Simulation summary

Formula & Space group & Theory & Result \\
\hline
Co$_{2}$RuSn$_{3}$ & Pmma, No. 51 & r²SCAN & density 8.82 g/cm³; formation energy with respect to competing phases 110 meV atom⁻¹; cohesive energy per atom 4.24 eV/atom; D(E$_{F}$) 0.46 per eV per atom \\
BaLaCuS3 & Pnma & r²SCAN & density 5.08 g/cm³; formation energy with respect to competing phases -49 meV atom⁻¹; cohesive energy per atom 5.11 eV/atom \\